Relaxed structures from a DFT study of Ni(cyclo[C(CHCH3)CHCHCHCH]) adsorbed on Ni/Si-terminated NiSi(010) (axes b < a < c)

They can include metastable forms and reference structures, such as a clean host or a free molecule. Learned potentials proposed many of the starting structures, and made any amorphous part.

A slab (C7H8Ni41Si40), relaxed in rev-vdW-DF2 with the first 32 atoms held:
96
Lattice="11.2008 0 0 -5.6004 10.3126 0 0 0 25" pbc="T T F"
Ni 1.742 0.04 6
Ni 7.342 0.04 6
Si -0.473 0.931 6
Si 5.128 0.931 6
Ni 1.058 2.618 6
Ni 6.659 2.618 6
Si 3.273 3.509 6
Si 8.873 3.509 6
Ni 1.742 5.196 6
Ni 7.343 5.196 6
Si -0.473 6.087 6
Si 5.128 6.087 6
Ni 1.058 7.774 6
Ni 6.659 7.774 6
Si -2.328 8.666 6
Si 3.273 8.666 6
Si 2.328 1.647 7.682
Si 7.928 1.647 7.682
Ni -1.058 2.538 7.682
Ni 4.542 2.538 7.682
Si 0.473 4.225 7.682
Si 6.073 4.225 7.682
Ni -1.742 5.117 7.682
Ni 3.858 5.117 7.682
Si -3.273 6.803 7.682
Si 2.328 6.803 7.682
Ni -1.058 7.695 7.682
Ni 4.542 7.695 7.682
Si 0.473 9.382 7.682
Si 6.073 9.382 7.682
Ni -1.742 10.273 7.682
Ni 3.858 10.273 7.682
Si 5.158 0.908 9.327
Si 3.217 3.501 9.31
Si 5.187 6.122 9.292
Ni 6.675 7.806 9.343
Si 3.272 8.706 9.343
Ni 7.348 0.05 9.355
Ni 1.738 0.06 9.389
Si -0.48 0.951 9.368
Ni 1.035 2.63 9.369
Ni 6.685 2.619 9.383
Si 8.893 3.498 9.383
Ni 1.717 5.204 9.366
Ni 7.377 5.201 9.351
Si -0.485 6.079 9.367
Ni 1.032 7.781 9.351
Si -2.318 8.651 9.367
Ni 3.885 5.148 10.845
Ni 4.544 2.522 10.907
Si 6.014 4.241 10.97
Si -3.267 6.785 11.045
Si 2.368 6.85 10.963
Ni 4.524 7.727 10.989
Si 0.408 9.348 11.008
Si 6.093 9.354 11.043
Ni -1.747 10.265 10.981
Si 7.92 1.592 11.076
Si 2.351 1.732 11.092
Ni -1.077 2.555 11.114
Si 0.511 4.175 11.099
Ni -1.711 5.099 11.083
Ni -1.095 7.637 11.109
Ni 3.905 10.28 11.069
Ni 1.856 0.059 12.529
Ni 6.569 2.642 12.512
Ni 1.939 5.262 12.462
Ni 7.138 5.288 12.532
Ni 1.068 7.771 12.537
Si -0.145 0.963 12.581
Si 3.446 3.554 12.638
Ni 6.617 7.774 12.573
Ni 1.629 10.298 12.596
Si 5.125 0.876 12.652
Si 8.67 3.668 12.73
Si -0.288 5.959 12.743
Si 4.993 6.085 12.686
Si -2.414 8.578 12.729
Si 3.18 8.619 12.701
Ni 1.228 2.779 12.868
Ni 9.047 1.428 13.259
C -0.569 4.956 14.423
C -1.775 4.007 14.486
C 0.621 4.035 14.606
C -1.257 2.628 14.824
C 0.224 2.705 14.8
H 1.576 4.425 14.961
H 8.621 4.354 15.151
H -0.583 5.707 15.235
C 9.181 1.55 15.31
H 0.838 1.949 15.293
H 7.233 2.515 15.481
H 9.756 0.681 15.654
H 7.231 0.784 15.851
C 7.819 1.708 15.941
H 7.929 1.931 17.019

A slab (C7H8Ni41Si40), relaxed in rev-vdW-DF2 with the first 32 atoms held:
96
Lattice="11.2008 0 0 -5.6004 10.3126 0 0 0 25" pbc="T T F"
Ni 1.742 0.04 6
Ni 7.342 0.04 6
Si -0.473 0.931 6
Si 5.128 0.931 6
Ni 1.058 2.618 6
Ni 6.659 2.618 6
Si 3.273 3.509 6
Si 8.873 3.509 6
Ni 1.742 5.196 6
Ni 7.343 5.196 6
Si -0.473 6.087 6
Si 5.128 6.087 6
Ni 1.058 7.774 6
Ni 6.659 7.774 6
Si -2.328 8.666 6
Si 3.273 8.666 6
Si 2.328 1.647 7.682
Si 7.928 1.647 7.682
Ni -1.058 2.538 7.682
Ni 4.542 2.538 7.682
Si 0.473 4.225 7.682
Si 6.073 4.225 7.682
Ni -1.742 5.117 7.682
Ni 3.858 5.117 7.682
Si -3.273 6.803 7.682
Si 2.328 6.803 7.682
Ni -1.058 7.695 7.682
Ni 4.542 7.695 7.682
Si 0.473 9.382 7.682
Si 6.073 9.382 7.682
Ni -1.742 10.273 7.682
Ni 3.858 10.273 7.682
Si -0.424 0.944 9.305
Ni 1.081 2.635 9.344
Si 8.854 3.533 9.326
Si 5.149 6.077 9.334
Si 3.23 8.672 9.321
Ni 1.771 0.048 9.364
Ni 7.311 0.056 9.384
Si 5.097 0.943 9.382
Ni 6.635 2.627 9.355
Si 3.292 3.492 9.379
Ni 1.753 5.198 9.356
Ni 7.343 5.209 9.351
Si -0.468 6.111 9.359
Ni 1.041 7.795 9.368
Ni 6.676 7.781 9.36
Si -2.304 8.675 9.384
Ni -1.055 2.555 10.94
Ni 4.53 7.684 10.934
Ni 3.876 10.294 10.923
Si 7.983 1.691 10.982
Si 0.458 4.233 11.012
Si 6.045 4.206 11.03
Ni -1.71 5.127 11.028
Ni 3.865 5.107 11.012
Si -3.268 6.781 11.047
Si 2.355 6.802 11.017
Si 6.017 9.4 10.985
Si 2.328 1.638 11.065
Ni 4.519 2.513 11.142
Ni -1.075 7.696 11.092
Si 0.442 9.389 11.085
Ni -1.728 10.277 11.112
Ni 1.637 0.074 12.55
Ni 7.427 0.115 12.475
Ni 6.74 2.659 12.541
Ni 1.722 5.231 12.542
Ni 6.565 7.81 12.498
Ni 1.01 2.66 12.565
Ni 7.338 5.191 12.554
Si 5.193 6.042 12.65
Ni 1.135 7.812 12.575
Si 3.257 8.664 12.587
Si -0.492 0.933 12.654
Si 3.157 3.512 12.688
Si 8.879 3.481 12.677
Si -0.405 6.038 12.736
Si -2.522 8.634 12.66
Si 5.254 0.918 12.79
Ni -0.908 7.812 13.966
C 4.646 0.709 14.643
H 3.576 0.99 14.629
C -0.835 9.619 15.143
H 5.297 2.735 15.169
H 1.376 9.248 15.21
C 0.366 8.882 15.371
H 6.503 1.478 15.521
C 5.425 1.7 15.527
C -1.933 8.747 15.513
H -2.984 9.034 15.511
C 0.022 7.582 15.861
C -1.402 7.5 15.966
H 0.727 6.794 16.114
H -1.975 6.649 16.323
H 5.07 1.652 16.569

A slab (C7H8Ni41Si40), relaxed in rev-vdW-DF2 with the first 32 atoms held:
96
Lattice="11.2008 0 0 -5.6004 10.3126 0 0 0 25" pbc="T T F"
Ni 1.742 0.04 6
Ni 7.342 0.04 6
Si -0.473 0.931 6
Si 5.128 0.931 6
Ni 1.058 2.618 6
Ni 6.659 2.618 6
Si 3.273 3.509 6
Si 8.873 3.509 6
Ni 1.742 5.196 6
Ni 7.343 5.196 6
Si -0.473 6.087 6
Si 5.128 6.087 6
Ni 1.058 7.774 6
Ni 6.659 7.774 6
Si -2.328 8.666 6
Si 3.273 8.666 6
Si 2.328 1.647 7.682
Si 7.928 1.647 7.682
Ni -1.058 2.538 7.682
Ni 4.542 2.538 7.682
Si 0.473 4.225 7.682
Si 6.073 4.225 7.682
Ni -1.742 5.117 7.682
Ni 3.858 5.117 7.682
Si -3.273 6.803 7.682
Si 2.328 6.803 7.682
Ni -1.058 7.695 7.682
Ni 4.542 7.695 7.682
Si 0.473 9.382 7.682
Si 6.073 9.382 7.682
Ni -1.742 10.273 7.682
Ni 3.858 10.273 7.682
Si 8.855 3.475 9.328
Ni 1.772 5.185 9.344
Ni 7.336 5.197 9.333
Si -0.409 6.077 9.287
Si 5.144 6.105 9.334
Ni 6.642 7.802 9.349
Si -2.367 8.727 9.305
Ni 7.357 0.042 9.355
Ni 1.719 0.083 9.391
Si -0.478 0.941 9.359
Si 5.129 0.972 9.355
Ni 1.071 2.643 9.395
Ni 6.658 2.634 9.362
Si 3.3 3.513 9.374
Ni 1.102 7.774 9.414
Si 3.273 8.638 9.378
Ni -1.747 5.101 10.846
Ni -1.054 7.72 10.843
Si -3.2 6.84 10.936
Ni 3.872 0.022 11.004
Si 7.952 1.627 11.035
Ni -1.053 2.526 11.038
Ni 3.966 5.135 11.015
Si 0.447 9.413 11.017
Si 2.318 1.717 11.117
Ni 4.507 2.583 11.121
Si 6.154 4.208 11.083
Si 0.418 4.289 11.069
Ni 4.506 7.681 11.093
Si 6.037 9.35 11.051
Ni 3.861 10.234 11.071
Si 2.069 6.455 11.22
Ni 1.776 0.037 12.532
Ni 7.307 0.071 12.587
Ni 6.692 2.622 12.589
Si 3.103 3.737 12.626
Ni 7.592 5.295 12.567
Si 5.456 6.123 12.578
Ni 0.858 7.774 12.562
Ni 6.855 7.861 12.553
Si -0.362 0.87 12.658
Si 5.194 0.91 12.689
Ni 0.992 2.709 12.716
Si 8.817 3.407 12.684
Si 3.039 8.617 12.652
Si -2.19 8.677 12.691
Si -1.065 6.276 12.75
Ni 1.012 5.262 13.019
Ni 3.348 6.418 13.196
C 1.779 2.971 14.644
C 3.121 3.671 14.573
C 0.78 3.982 14.874
C 2.834 5.116 14.941
H 1.694 1.958 15.04
C 1.393 5.26 15.039
H 3.978 3.182 15.05
H -0.262 3.766 15.111
C 3.774 6.132 15.227
H 5.608 4.944 15.254
H 0.911 6.129 15.486
H 5.845 6.664 15.603
C 5.157 5.819 15.745
H 3.331 7.042 15.652
H 5.107 5.61 16.83

A slab (C7H8Ni41Si40), relaxed in rev-vdW-DF2 with the first 32 atoms held:
96
Lattice="11.2008 0 0 -5.6004 10.3126 0 0 0 25" pbc="T T F"
Ni 1.742 0.04 6
Ni 7.342 0.04 6
Si -0.473 0.931 6
Si 5.128 0.931 6
Ni 1.058 2.618 6
Ni 6.659 2.618 6
Si 3.273 3.509 6
Si 8.873 3.509 6
Ni 1.742 5.196 6
Ni 7.343 5.196 6
Si -0.473 6.087 6
Si 5.128 6.087 6
Ni 1.058 7.774 6
Ni 6.659 7.774 6
Si -2.328 8.666 6
Si 3.273 8.666 6
Si 2.328 1.647 7.682
Si 7.928 1.647 7.682
Ni -1.058 2.538 7.682
Ni 4.542 2.538 7.682
Si 0.473 4.225 7.682
Si 6.073 4.225 7.682
Ni -1.742 5.117 7.682
Ni 3.858 5.117 7.682
Si -3.273 6.803 7.682
Si 2.328 6.803 7.682
Ni -1.058 7.695 7.682
Ni 4.542 7.695 7.682
Si 0.473 9.382 7.682
Si 6.073 9.382 7.682
Ni -1.742 10.273 7.682
Ni 3.858 10.273 7.682
Si -0.426 0.943 9.316
Si 8.827 3.519 9.306
Si -0.443 6.108 9.321
Ni 1.059 7.792 9.347
Si 3.246 8.658 9.329
Ni 7.325 0.048 9.357
Ni 1.761 0.059 9.366
Si 5.103 0.946 9.387
Ni 1.094 2.638 9.383
Ni 6.629 2.628 9.361
Si 3.314 3.511 9.393
Ni 1.774 5.195 9.357
Ni 7.321 5.207 9.352
Si 5.11 6.07 9.378
Ni 6.651 7.781 9.358
Si -2.328 8.694 9.356
Ni -1.079 2.554 10.924
Ni -1.735 5.132 10.937
Ni 3.862 10.271 10.922
Si 7.969 1.668 10.993
Si 0.423 4.263 10.984
Si -3.239 6.817 10.996
Si 2.354 6.784 11.031
Ni -1.075 7.704 11.015
Ni 4.531 7.693 11
Si 0.476 9.366 11.046
Si 6.036 9.394 11.005
Si 2.358 1.657 11.091
Ni 4.525 2.533 11.148
Si 6.07 4.195 11.061
Ni 3.877 5.085 11.143
Ni -1.719 10.279 11.094
Ni 7.435 0.077 12.512
Ni 0.97 2.687 12.479
Ni 1.673 5.225 12.541
Ni 7.398 5.239 12.529
Ni 6.68 7.82 12.515
Ni 1.657 0.073 12.569
Si -0.469 0.925 12.585
Ni 6.756 2.651 12.578
Si 5.259 6.111 12.616
Ni 1.069 7.774 12.552
Si 5.315 0.89 12.685
Si 8.889 3.507 12.65
Si -0.46 6.063 12.67
Si -2.395 8.602 12.709
Si 3.212 8.625 12.657
Si 3.145 3.481 12.84
Ni 3.697 0.035 13.963
H 5.78 3.498 14.661
C 3.604 3.224 14.753
H 4.877 4.976 15.037
H 1.331 1.355 15.204
C 3.526 1.798 15.191
H 2.748 3.762 15.205
C 4.899 3.89 15.209
C 2.349 1.01 15.364
C 4.648 0.952 15.557
H 5.69 1.261 15.59
C -2.874 10.021 15.824
H -3.557 9.202 16.036
C -1.451 9.986 15.96
H 5.071 3.719 16.285
H -0.855 9.145 16.302

A slab (C7H8Ni41Si40), relaxed in rev-vdW-DF2 with the first 32 atoms held:
96
Lattice="11.2008 0 0 -5.6004 10.3126 0 0 0 25" pbc="T T F"
Ni 1.742 0.04 6
Ni 7.342 0.04 6
Si -0.473 0.931 6
Si 5.128 0.931 6
Ni 1.058 2.618 6
Ni 6.659 2.618 6
Si 3.273 3.509 6
Si 8.873 3.509 6
Ni 1.742 5.196 6
Ni 7.343 5.196 6
Si -0.473 6.087 6
Si 5.128 6.087 6
Ni 1.058 7.774 6
Ni 6.659 7.774 6
Si -2.328 8.666 6
Si 3.273 8.666 6
Si 2.328 1.647 7.682
Si 7.928 1.647 7.682
Ni -1.058 2.538 7.682
Ni 4.542 2.538 7.682
Si 0.473 4.225 7.682
Si 6.073 4.225 7.682
Ni -1.742 5.117 7.682
Ni 3.858 5.117 7.682
Si -3.273 6.803 7.682
Si 2.328 6.803 7.682
Ni -1.058 7.695 7.682
Ni 4.542 7.695 7.682
Si 0.473 9.382 7.682
Si 6.073 9.382 7.682
Ni -1.742 10.273 7.682
Ni 3.858 10.273 7.682
Ni 1.769 0.049 9.349
Si -0.456 0.984 9.33
Si 3.239 3.488 9.327
Si 5.186 6.083 9.295
Ni 1.023 7.775 9.345
Ni 6.686 7.789 9.348
Si 3.213 8.675 9.287
Ni 7.329 0.062 9.351
Si 5.135 0.926 9.358
Ni 1.05 2.644 9.368
Ni 6.673 2.639 9.39
Si 8.915 3.535 9.4
Ni 1.71 5.199 9.373
Ni 7.374 5.199 9.37
Si -0.516 6.077 9.408
Si -2.312 8.663 9.367
Ni 3.854 5.113 10.881
Ni 4.527 7.705 10.863
Ni 3.865 10.287 10.903
Si 2.365 1.625 11.028
Si 7.959 1.659 11.039
Ni 4.529 2.514 10.997
Si 6.02 4.261 11.024
Si 2.389 6.843 10.968
Si 6.038 9.4 10.958
Ni -1.091 2.569 11.142
Si 0.493 4.206 11.099
Si -3.309 6.754 11.084
Ni -1.084 7.692 11.082
Si 0.486 9.354 11.053
Ni -1.7 10.243 11.089
Ni -1.702 5.123 11.225
Ni 1.695 0.054 12.547
Ni 6.62 2.669 12.494
Ni 1.906 5.257 12.529
Ni 6.496 7.826 12.504
Ni 7.425 0.054 12.55
Si -0.424 0.836 12.607
Ni 1.107 2.602 12.57
Si 4.998 6.083 12.625
Si -0.156 6.158 12.634
Ni 1.281 7.875 12.589
Si 5.274 0.898 12.678
Si 3.253 3.447 12.668
Ni 7.187 5.248 12.659
Si -2.519 8.638 12.67
Si 3.453 8.691 12.694
Si 8.734 3.487 12.845
Ni -2.088 6.623 13.671
H 0.217 3.362 14.661
C 9.229 3.492 14.769
H -0.589 1.85 15.137
C -2.189 4.912 15.14
H 6.768 5.089 15.076
C 7.738 5.584 15.134
C -0.63 2.942 15.239
H 8.408 2.886 15.193
C -1.191 5.896 15.442
C -3.246 6.958 15.467
H -0.128 5.703 15.569
H -4.019 7.716 15.571
C -1.845 7.158 15.659
H -1.365 8.083 15.967
H -0.457 3.186 16.302

A slab (C7H8Ni41Si40), relaxed in rev-vdW-DF2 with the first 32 atoms held:
96
Lattice="11.2008 0 0 -5.6004 10.3126 0 0 0 25" pbc="T T F"
Ni 1.742 0.04 6
Ni 7.342 0.04 6
Si -0.473 0.931 6
Si 5.128 0.931 6
Ni 1.058 2.618 6
Ni 6.659 2.618 6
Si 3.273 3.509 6
Si 8.873 3.509 6
Ni 1.742 5.196 6
Ni 7.343 5.196 6
Si -0.473 6.087 6
Si 5.128 6.087 6
Ni 1.058 7.774 6
Ni 6.659 7.774 6
Si -2.328 8.666 6
Si 3.273 8.666 6
Si 2.328 1.647 7.682
Si 7.928 1.647 7.682
Ni -1.058 2.538 7.682
Ni 4.542 2.538 7.682
Si 0.473 4.225 7.682
Si 6.073 4.225 7.682
Ni -1.742 5.117 7.682
Ni 3.858 5.117 7.682
Si -3.273 6.803 7.682
Si 2.328 6.803 7.682
Ni -1.058 7.695 7.682
Ni 4.542 7.695 7.682
Si 0.473 9.382 7.682
Si 6.073 9.382 7.682
Ni -1.742 10.273 7.682
Ni 3.858 10.273 7.682
Si 5.126 0.971 9.344
Si 8.851 3.489 9.331
Ni 1.774 5.206 9.34
Si -0.399 6.073 9.288
Si -2.392 8.697 9.277
Ni 7.365 0.043 9.35
Ni 1.72 0.069 9.375
Si -0.476 0.933 9.382
Ni 1.07 2.646 9.412
Ni 6.657 2.635 9.365
Si 3.278 3.512 9.359
Ni 7.322 5.196 9.371
Si 5.111 6.101 9.362
Ni 1.099 7.785 9.38
Ni 6.617 7.784 9.352
Si 3.297 8.653 9.39
Ni -1.073 7.702 10.805
Ni -1.72 5.107 10.89
Si -3.202 6.832 10.941
Si 0.398 9.433 10.943
Si 7.983 1.637 11.013
Ni -1.044 2.558 11.03
Si 6.059 9.315 11.033
Ni -1.758 10.284 10.981
Si 2.348 1.646 11.079
Ni 4.514 2.567 11.066
Si 6.065 4.229 11.077
Si 0.464 4.328 11.067
Ni 3.885 5.123 11.051
Si 2.272 6.698 11.121
Ni 4.471 7.642 11.149
Ni 3.873 10.255 11.067
Ni 0.846 7.828 12.436
Ni 7.258 0.08 12.51
Ni 6.68 2.612 12.527
Ni 1.089 2.736 12.518
Ni 7.475 5.259 12.487
Ni 6.85 7.769 12.588
Ni -3.823 10.303 12.562
Si 5.149 0.911 12.669
Si -0.362 1.072 12.733
Si 8.802 3.457 12.66
Si 3.196 3.635 12.685
Si 5.323 6.077 12.713
Si -0.705 6.157 12.668
Si -2.212 8.583 12.666
Si 2.964 8.58 12.735
Ni 1.492 5.313 12.882
Ni 5.034 9.247 13.131
C 4.407 5.644 14.402
C 3.688 4.274 14.452
C 3.362 6.665 14.689
C 3.584 8.082 14.737
C 2.257 4.62 14.787
C 2.102 6.021 14.874
H 4.67 8.318 14.896
H 4.165 3.536 15.111
H 5.226 5.709 15.141
H 1.557 3.892 15.196
H 1.212 6.524 15.247
H 1.62 8.792 15.386
H 2.912 9.997 15.505
C 2.684 8.93 15.631
H 2.837 8.662 16.69
